We ran SCAN on an atomically thin sheet of orthorhombic IO2Ta [No. 63] (2 layers) and found that its E_vac − E_VBM is 5.8 eV.
We ran N12-SX on a (100) slab of tetragonal LaOPZn [No. 129] (12.0 Å film) and found that its calculated lowest direct bandgap is 1.950 eV. In the lab, bulk LaOPZn (P4/nmm) shows a band gap of 1.5 eV (approximate).
We ran LDA on Sb substituting for Bi (Sb(Bi)) in orthorhombic BiLa5Rh2 [No. 69] (1 in 4) (remark: doubtful: it includes the strain energy of another functional's geometry) and found that its substitution energy is -0.5 eV.
When a neutral vacancy on the P sublattice (V(P)) (site 4 of 4) in rhombohedral Al2InP3 [No. 146] (48-atom cell) is calculated with r²SCAN, the net magnetic moment of the simulation cell (spin only) is 1 μB and the maximum spin magnetic moment on a single atom is 0.082 μB.
When a (10-10) slab of trigonal Br6Ca2Pb [No. 162] (18.9 Å film) is calculated with SG4 (remark: doubtful: it includes the strain energy of another functional's geometry), the γ_surf is 0.3 J/m^2.
We ran r²SCAN on In substituting for Mn in MnAl [Pm-3m] (1 in 16) and found that its substitution energy is 1.9 eV.
We ran optPBE-vdW on Zn substituting for Mo (Zn(Mo)) in A15 IrMo3 (1 in 24) and found that its density of states within about 0.4 eV of the Fermi energy is 1.034 states/eV per atom.
We ran r2SCAN+SOC on the (111) surface of CrIr3 [Pm-3m] (6.5 Å film) and found that its density of states within about 0.2 eV of the Fermi energy is 1.064 states/eV per atom, its maximum spin magnetic moment on a single atom is 3.029 μB and its maximum absolute local orbital moment is 0.090 μB.
We ran HSE12s on Bi substituting for Hf (Bi(Hf)) in tetragonal HfN2Sc [No. 123] (1 in 8) and found that its density of states within about 0.4 eV of the Fermi energy is 0.179 states/eV per atom.
When the (11-20) surface of In3Al2PSb4 [R3m] (8.8 Å film) is calculated with GGA-PBEsol, the conduction band minimum below the vacuum level is 4.0 eV.
When tetragonal LaMgY [No. 107] is calculated with PET-MAD-S 1.6 (machine-learned potential), the incompressibility is 34 GPa.
We ran r²SCAN on the (10-10) surface of CaAu2AgZn2 [P-3m1] (7.7 Å film) and found that its average nearest-neighbor distance ⟨dNN⟩ is 2.652 angstrom, its slab thickness between the outermost nuclei is 6.255 angstrom and its shortest interatomic distance d_min is 2.539 angstrom.
When a (10-10) slab of hexagonal IrSb2Sc6 [No. 189] (6.6 Å film) is calculated with PET-OMAD-S (machine-learned potential), the γ_surf is 1.1 J/m^2.
When a (11-20) slab of hexagonal CoCsF3 [No. 194] (12.5 Å film) is calculated with HSE06 (remark: doubtful: the reference from which the result counts may be unsound), the γ_surf is 0.1 J/m^2.
When a neutral vacancy on the Nb sublattice (V(Nb)) (site 1 of 5) in tetragonal Nb14SnZn [No. 123] (32-atom cell) is calculated with r²SCAN, the average outward displacement of the defect's nearest neighbors is -0.111 angstrom and the largest atomic shift in the host crystal is 0.157 angstrom.
We ran MACE-MPA-0 (machine-learned potential) on rhombohedral AuNi3Sn6 [No. 166] and found that its mean atomic volume is 21 Å³ per atom.
When a (100) slab of tetragonal K2NaNbO4 [No. 82] (11.4 Å film) is calculated with BEEF-vdW (remark: doubtful: it includes the strain energy of another functional's geometry), the γ_surf is 0.4 J/m^2.
When monoclinic PdPtZn4 [No. 12] is calculated with PET-MAD-S 1.6 (machine-learned potential), the lowest Γ-point phonon frequency excluding acoustic modes (imaginary reported as negative) is 77.67 cm-1.
When a (010) slab of monoclinic BaCuLaS3 [No. 11] (4.1 Å film) is calculated with r²SCAN, the γ_surf is 0.6 J/m^2.
We ran TM on tetragonal CrGe2Ti2 [No. 127] and found that its density of states within about 0.4 eV of the Fermi energy is 0.562 states/eV per atom.
We ran HSE06+D3(BJ) on P substituting for Se (P(Se)) (site 4 of 4) in trigonal Ga3SSe2 [No. 156] (1 in 12) (remark: doubtful) and found that its net magnetic moment of the simulation cell (spin only) is 1 μB.
When a (001) slab of orthorhombic LiO2 [No. 61] (3.7 Å film) is calculated with PBEsol+D3(BJ), the conduction band minimum below the vacuum level is 5.2 eV.
We ran LDA on a neutral vacancy on the Te sublattice (V(Te)) (site 2 of 3) in trigonal Al4Ga4Se5Te3 [No. 156] (48-atom cell, from the pure elements) (remark: doubtful: it includes the strain energy of another functional's geometry) and found that its formation enthalpy is 2.1 eV.
We ran r²SCAN on a (110) slab of monoclinic Ca2Ir2La3 [No. 12] (7.5 Å film) and found that its electron work function is 2.8 eV.